When the etch reaction CrF3(s) + 3 CH4(g) → Cr(CH3)3(g) + 3 HF(g) of bulk CrF3 (space group R-3c) is calculated with RPBE//r²SCAN+rVV10 (remark: only r2SCAN+rVV10 has a lab check's verdict), the overall reaction energy per atom removed is 6.53 eV. When a Co dopant on a Zr site (Co<sub>Zr</sub>) in baddeleyite (zirconium oxide) (charge 0, spin 5/2, about C1 symmetry, nucleus: O with 1 Co at 2.07 Å and 3 Zr at 2.16 to 2.28 Å, 2.07 Å from the atom with the most spin) is calculated with DD-PBE0 on HSE06 geometries, the isotropic ¹⁷O hyperfine coupling a is -9.06 MHz, the axial ¹⁷O hyperfine coupling b (A∥ = a + 2b) is -3.23 MHz, the quadrupole coupling eQVzz/h of ¹⁷O is -1.60 MHz and the net spin on the atom (in its Voronoi cell) is 0.123 electrons. When an O atom (of a hydroxyl; neighbours Zn at 1.88 Å (which has 4 O), In at 2.11 Å (6 O); H at 0.980 Å; 0.98 Å from the defect) at interstitial H (charge -1; as a hydroxyl; nearest metals Zn at 2.3 Å, Ga at 2.5 Å, In at 2.7 Å, In at 3.0 Å and Ga at 3.1 Å) in amorphous In-Ga-Zn-O (In:Ga:Zn = 2:3:1) is calculated with LAK ΔSCF on r²SCAN geometries (remark: a learned potential made the glass; it may ionize in a larger cell; metals trap two of the electrons, and in HSE06 such forms are almost never as stable as charge +1; includes a lasting rearrangement of the glass; without the cell's charged background, about 0.2 eV higher per unit of positive charge), the core-level O 1s binding-energy shift (relative to its element's mean in the defect-free film) is 0.80 eV. When C on Al's site next to Ge on Al's site in alpha-Al2O3 (space group R-3c) (in its lowest form at each charge) is calculated with HSE06 hybrid DFT (remark: not checked against measurements), the lowest principal value of the elastic dipole (positive if it expands the crystal) (charge +2, Fermi level at the valence band top) is -4.3 eV, the middle principal value of the elastic dipole (positive if it expands the crystal) (charge +2, Fermi level at the valence band top) is -4.3 eV and the highest principal value of the elastic dipole (positive if it expands the crystal) (charge +2, Fermi level at the valence band top) is 22.6 eV.